{"formula": "Hf3SnC", "sg": "Cmcm", "case": "(011) surface", "xc": "DFT (PBEsol)", "vacuum work function [eV]": 3.79}
{"formula": "monoclinic MgGeO₃", "sg": "C2/c", "case": "temperature: 300", "xc": "Boltzmann equation in PET-MAD, on a structure that the potential relaxed and DFT didn't", "average phonon thermal conductivity at 300 K from Boltzmann transport with an ML potential [W/(m·K)]": 12.28, "κ_L along the highest-κ_L direction (BTE, MLIP, 300 K) [W/(m·K)]": 17.64, "phonon thermal conductivity κ_ph in the direction where it is lowest, from the Boltzmann equation with an ML potential at 300 K [W/(m·K)]": 9.19, "ratio of maximum to minimum directional lattice thermal conductivity at 300 K from the Boltzmann transport equation with a machine learning interatomic potential": 1.92, "orientation-averaged phonon thermal conductivity at 300 K excluding phonon-isotope scattering (BTE with MLIP force constants) [W/(m·K)]": 12.62, "average phonon linewidth-to-frequency ratio at 300 K from the Boltzmann transport equation with a machine-learned interatomic potential [%]": 1.13}
{"formula": "orthorhombic ScSbTe(101) surface", "sg": "Pnma", "xc": "r2SCAN meta-GGA", "specific surface energy [J/m2]": 0.49}
{"formula": "orthorhombic V₃C (vanadium carbide)", "sg": "Cmcm", "case": "(010)-oriented surface", "xc": "r2SCAN meta-GGA", "vacuum work function [eV]": 4.28}
{"formula": "orthorhombic Sc₆FeCu₅ intermetallic", "sg": "Immm", "xc": "r2SCAN meta-GGA", "magnetic moment [μB/atom]": 0.00}
{"formula": "monoclinic Sc₅O (scandium oxide)", "sg": "C2/c", "case": "(110)-oriented surface", "xc": "r2SCAN meta-GGA", "specific surface energy [J/m2]": 1.32}
{"formula": "BaCu2O3", "sg": "Cmmm", "case": "temperature: 300, mass of: Ba, mass: 87.6", "xc": "Boltzmann equation in r2SCAN+U, with Ba's mass set to 87.6", "mean relative phonon linewidth at 300 K (BTE, r2SCAN+U, one element's mass changed) [%]": 2.33, "interband tunnelling share of the lattice thermal conductivity at 300 K (Boltzmann equation, r²SCAN+U, modified mass for one element) [%]": 3.55, "relative contribution of four-phonon processes to the scattering of heat-carrying modes at 300 K, from the r²SCAN+U Boltzmann transport equation with the atomic mass of one element modified [%]": 7.0, "phonon mean free path at 50% cumulative lattice thermal conductivity at 300 K (BTE, r2SCAN+U, one element's mass changed) [nm]": 19.0}
{"formula": "monoclinic Sc₃AsTe₂", "sg": "C2/m", "xc": "Meep, on r2SCAN+rVV10", "polarization extinction ratio (PER) of the wire grid at 365 nm [dB]": 23.9, "wire-grid polarizer transmittance at 365 nm [%]": 68}
{"formula": "Li2Pr2Cu15", "sg": "R-3m", "case": "(01-12) surface", "xc": "r2SCAN meta-GGA", "specific surface energy [J/m2]": 1.29}
{"formula": "monoclinic BaGe₂O₅", "sg": "C2/c", "xc": "DD-r2SCANH with spin-orbit coupling", "excess of the smallest direct bandgap over the fundamental bandgap at the DD-r2SCANH level [eV]": 0.00}
{"formula": "trigonal HfTiN (hafnium titanium nitride)", "sg": "P3m1", "case": "(011̄1)-oriented surface", "xc": "DFT (PBEsol)", "specific surface energy [J/m2]": 1.87}
{"formula": "orthorhombic Nb₃SiTe₆", "sg": "Pnma", "xc": "r2SCAN, intrinsic part, bands filled at 300 K", "remark": "without its moments", "SHC for spin along the spin-current direction (r2SCAN) [ħ/e S/cm]": 7, "intrinsic spin Hall conductivity calculated with r²SCAN [ħ/e S/cm]": -20}
{"formula": "BaMg3Ag2", "sg": "Cmcm", "xc": "r2SCAN meta-GGA", "atomic volume [Å3/atom]": 26.4}
{"formula": "Th2Pt3Al5", "sg": "Cmc21", "xc": "r2SCAN meta-GGA", "modulus of rigidity [GPa]": 54, "E [GPa]": 142}
{"formula": "Sc2Pt", "sg": "Pnma", "xc": "Ziman's formula (on r2SCAN's electron-phonon coupling, with PBEsol's spin-orbit correction)", "(1/ρ)(dρ/dT) of the phonon-limited resistivity at 300 K in r2SCAN with any SOC correction [% per K]": 0.358}
{"formula": "Os2NbGa", "sg": "Fm-3m", "case": "(211) surface", "xc": "r2SCAN meta-GGA", "vacuum work function [eV]": 4.25}